We ran CCSD(T) with measured sublimation enthalpies on the reaction Rh(acac)(CO)2(g) + 3/2 CH3OH(g) → Rh(s) + 3/2 HCHO(g) + 3/2 C2H2(g) + 4 CO(g) + 7/2 H2(g) (acac: acetylacetonate) and found that its reaction enthalpy at 298 K is 7.03 eV.